Simulation summary

Q: What does rev-vdW-DF2 give for WZrN$_2$ (P$\bar{6}$)?
A: The formation energy per atom is -1.17 eV per atom.

Task: estimate the RPA@r²SCAN result for Ti$_2$CaSrN$_4$ (P4mm).
Answer: formation energy per atom -1.44 eV per atom

Task: estimate the BEEF-vdW result for Nb₂SSeTe₂ (#156).
Answer: formation energy per atom -0.67 eV per atom

Task: estimate the PBEsol result for As$_4$Al$_2$NSb$_5$ (Pm).
Answer: formation energy per atom 0.25 eV per atom

Task: estimate the SOGGA result for Ta$_4$Hf$_3$N$_7$ (C2/m).
Answer: formation energy per atom -1.50 eV per atom

Q: What does PBEsol give for MnCu4Al5 (P4/mmm)?
A: The formation energy per atom is -0.21 eV per atom.

Task: estimate the r²SCAN+D3(BJ) result for IrSnTe4 (P2/m).
Answer: formation energy per atom -0.27 eV per atom

Task: estimate the LDA result for MnBiCu$_2$Se$_4$ (I$\bar{4}$2m) (remark: doubtful: it includes the strain energy of another functional's geometry).
Answer: formation energy per atom -0.04 eV per atom

Task: estimate the r2SCAN result for Mg2SnGeP4 (I-4).
Answer: formation energy per atom -0.40 eV per atom

Task: estimate the WC result for Pd$_2$PtTe$_3$Se$_3$ (P3m1) (remark: doubtful: it includes the strain energy of another functional's geometry).
Answer: formation energy per atom -0.32 eV per atom

Q: What does PBEsol give for SrCs$_2$Se$_2$O$_8$ (R$\bar{3}$m)?
A: The formation energy per atom is -1.58 eV per atom.

Task: estimate the r2SCAN result for SnSc$_2$N (P6$_3$/mmc).
Answer: formation energy per atom -1.43 eV per atom

Task: estimate the LDA result for InB$_2$As$_3$ (P6$_3$/m) (remark: doubtful: it includes the strain energy of another functional's geometry).
Answer: formation energy per atom 0.49 eV per atom

Q: What does r²SCAN+D3(BJ) give for Zr$_2$Hf$_2$Se$_7$Te (Pm)?
A: The formation energy per atom is -1.50 eV per atom.

Task: estimate the PBEsol result for Ir$_6$CrTa (P4/mmm).
Answer: formation energy per atom -0.42 eV per atom

Task: estimate the revTPSS result for Fe$_5$Cr$_3$ (Cmmm) (remark: doubtful).
Answer: formation energy per atom 0.13 eV per atom

Task: estimate the rev-vdW-DF2 result for CuSnSi2O6 (R-3).
Answer: formation energy per atom -2.04 eV per atom

Q: What does PET-OMat-S (machine-learned potential) give for V2CuAl2Ga (I4/mmm)?
A: The formation energy per atom is -0.19 eV per atom.

Task: estimate the r²SCAN+D3(BJ) result for Sr3As2O4Te2 (R-3m) (remark: doubtful: it includes the strain energy of another functional's geometry).
Answer: formation energy per atom -1.73 eV per atom

Task: estimate the r2SCAN result for InAl3SbAs3 (Pmm2).
Answer: formation energy per atom -0.45 eV per atom

Q: What does r2SCAN give for Co$_4$Pt$_4$Ge (I4/mmm)?
A: The formation energy per atom is -0.13 eV per atom.

Q: What does PBEsol give for MoLa$_2$O$_2$ (I4/mmm) (remark: doubtful: a missing or small moment may come from starting with too little spin, or none)?
A: The formation energy per atom is -1.41 eV per atom.

Task: estimate the PBEsol result for W$_2$TiCr$_2$N$_5$ (P$\bar{6}$m2) (P$\bar{6}$m2 site ordering, fraction of unlike pairs = 10%).
Answer: formation energy per atom -0.79 eV per atom

Q: What does HSE06 give for PtIr$_2$Zr (P4/mmm)?
A: The formation energy per atom is -1.02 eV per atom.